* gaseous HOCH2CH2OH, name: ethylene glycol: ωB97X-D3(BJ) min. signed Hirshfeld charge on one OH unit -0.08 e, most positive Hirshfeld charge on a single OH group -0.06 e, min. signed Hirshfeld charge on one CH2 unit 0.06 e, most positive Hirshfeld charge on a single CH2 group 0.08 e
* gaseous PhPO3H2, name: phenylphosphonic acid: ωB97X-D3(BJ) min. signed Hirshfeld charge on one OH unit -0.05 e, most positive Hirshfeld charge on a single OH group -0.04 e, Hirshfeld atomic charge of P 0.49 e, stockholder (Hirshfeld) charge on the O atom that carries no H -0.43 e, stockholder (Hirshfeld) charge on the C atom that carries no H -0.08 e, min. signed Hirshfeld charge on one CH unit 0.01 e